Simulation summary

GFN1-xTB (tight binding) predicts that orthorhombic AlB5As6 in Amm2 has a cell volume per atom of 17 Å^3/atom. DFT-PBE gives trigonal InScNAs in P3m1 (in the unit cell of InGaNAs) a mean nearest-neighbour (NN) spacing of 2.270 Å and an average Sc-site bond length (3 nearest neighbors) of 2.169 Å.